## otherwise hydrogen-covered silicon (001)-(2×1) surface with SB steps in the rebonded configuration, reaction Ge2H6(g) → GeH3* + GeH3* (dissociative adsorption) at two neighbouring rebonded atoms at a step's foot (bare Si and bare Si), 4.73 nm² surface cell
r2SCAN+rVV10 results
remark: this method missed its lab check on barriers; other bonds change too; the product isn't quite the equation's
energy barrier of the reverse step: 1.36 eV

## OH-covered SiO$_{2}$ (0001) surface (α-quartz model) with 9.7 silanediol-type hydroxyls per nm², counted as OH, etch step (*O)2SiF(OH) + HF(g) + H2O(g) → (*O)SiF2(OH) + *OH + H2O(g) (HF breaking the Si-O back bond, with H2O as the proton's relay), 1.44 nm² surface cell
ωB97M-V//r2SCAN+rVV10 with a CCSD(T) cluster correction results
remark: r2SCAN+rVV10 missed its lab check on barriers; a higher saddle may lie on the way; the saddle covers only a later part of the step; the saddle covers only part of the step
reverse activation barrier relative to the adsorbed products: 0.74 eV